formula & case & method & remark & energy of segregation from the most favorable bulk W site (negative for exothermic segregation) [eV] \\
\hline
asymmetric coincidence-site-lattice GB in bcc W, Σ = 75, 52.2°, (3 4̄ 0)/(2 1̄1 10), with C interstitial & ML-potential energy ranking 1 of 135 (1 = lowest energy), solute loading 0.66 atoms per nm² & GGA-PBEsol & not checked against measurements & -2.69 \\